Co2IrNb (P4/mmm, #123), neutral v_Nb defect, 32-atom cell, from the pure elements; r²SCAN; ΔE_f 4.39 eV
In2Ag3Au4 (C2/m, #12); optB88-vdW; DOS near E_F (about ±0.4 eV) 0.307 states/eV per atom
CoAsO4 (Pnc2, #30), neutral v_O defect (next to 1 As and 2 Co), 48-atom cell, from the pure elements; HSE06; ΔE_f 3.55 eV
Ti2O3 (titanium(III) oxide), slab cut parallel to the (11-20) plane, about 8 Å thick, with Se for the outermost O; HSEsol; DOS near E_F (about ±0.2 eV) 0.373 states/eV per atom
Nb2Ti4CN5 (C2/m, #12), Cl_N defect (site 3 of 3), 1 in 15; HSE06; DOS near E_F (about ±0.4 eV) 0.293 states/eV per atom
InCuO3 (R3m, #160), (11-20) surface, 8.5 Å film; HSE06 (remark: doubtful: the cells may differ in a second way, such as a distortion that only some of them made, so their differences needn't come from the stated change); valence band maximum below the vacuum level 6.89 eV
Co4RuHf (F-43m, #216); PBEsol+DMFT; maximum long-time d-shell magnetic moment in the paramagnetic phase 0.593 Bohr magnetons; largest instantaneous d-shell magnetic moment 1.565 Bohr magnetons; mass enhancement m*/m 1.788
PtCo2Fe (P4mm, #99), (110) surface, 7.4 Å film; optB86b-vdW; work function φ 5.09 eV